DFT results

compound & symmetry & case & functional & result \\
\hline
CaScMg$_{7}$Sn & No. 129 & - & r2SCAN & density 2.53 g/cm³; energy above competing phases 105 meV/atom; cohesive energy 2.25 eV/atom; states at Fermi level 0.49 per eV per atom \\
ZrSn$_{3}$O$_{8}$ & No. 18 & - & r2SCAN & bulk modulus 194 GPa \\
W2Mn4Fe8Si4Bi5 & Cmmm & (100) surface & r2SCAN & surface energy 0.57 J/m2 \\
Ra$_{3}$Hf$_{8}$N$_{12}$ & No. 164 & (0001) surface plane & r2SCAN & surface energy 0.07 J/m2 \\
Mg3Zn12GeF32 & Cmmm & - & r2SCAN+rVV10 & density 4.62 g/cm³; energy above competing phases 28 meV/atom; cohesive energy 3.99 eV/atom \\
GaAlF$_{6}$ & No. 148 & - & r2SCAN & hole self-trapping energy 1.73 eV; depth of the self-trapped hole's level 4.11 eV; hole hopping barrier 0.20 eV \\
normal spinel Mg2TiO4 & Fd-3m & ion: H, by: interstitial, directions: 1 & a learned potential (on structures that it relaxed and DFT didn't) & migration barrier for interstitial H along the easiest path, by a learned potential 0.22 eV \\
Nb$_{4}$SiS$_{4}$ & No. 140 & - & PBEsol & energy of formation -0.99 eV/atom \\